Calculations on tetragonal Hf$_2$O in P4$_2$/mnm, tetragonal with DFT (r2SCAN) yield a mass density of 13.39 g/cm³, an average nearest-neighbor distance ⟨d$_{NN}$⟩ of 2.174 Å, a cell length a of 5.327 Å, a lattice parameter c of 3.259 Å and a Hf-site bond length averaged over the 3 nearest neighbours of 2.244 Å.
With DFT (r2SCAN), we obtain for orthorhombic Au$_4$Ru$_4$Mo$_3$Ta in Imm2, orthorhombic a mass density of 14.48 g/cm³, an average nearest-neighbor distance ⟨d$_{NN}$⟩ of 2.637 Å, a cell length a of 4.652 Å, a cell length b of 9.312 Å, a lattice parameter c of 8.793 Å and an average distance from Ta to its 14 nearest neighbors of 2.930 Å.